First-principles data

Crystal; Space group; Case; Functional; Remark; E_vac − E_F [eV]; experiment
tetragonal Hf₂TaC₃; I4/mmm, no. 139; (001) surface, slab thickness = 20.6 Å; DFT-PBEsol; -; 3.6; -
PdTa₂TeS₂Se₃; -; atomically thin sheet; DFT-r2SCAN; doubtful; 5.0; -
trigonal TiNi₃Al₂; P-3m1, no. 164; (11-20) surface, slab thickness = 6.1 Å; DFT-PBEsol; -; 4.6; -
rhombohedral PtTe; R-3m, no. 166; atomically thin sheet, N = 2 layers; r2SCAN+D3(BJ); -; 4.7; -
ordered Hf₀.₅Zr₀.₅STe; -; P atom occupying a S lattice site (P(S)) (next to 2 Hf and 1 Zr) in a sheet, 1 out of 12; DFT-r2SCAN; doubtful: the k-mesh, or the interpolation on it, may be too coarse; 5.2; -
hcp Co; P63/mmc; (0001) surface, 12.1 Å film; DFT-PBE; -; 5.0; work function 5.2 eV (single crystal, (0001) face, angle-resolved photoemission)
InSb; Pmmn; (010) surface, 15.2 Å film; DFT-PBE; -; 4.3; InSb (F-43m): work function 4.77 eV (300 K, photoelectric emission)
hexagonal IrCo; P6₃/mmc, no. 194; (10-10) surface, slab thickness = 4.6 Å; DFT-PBE; not the ground state; 5.2; -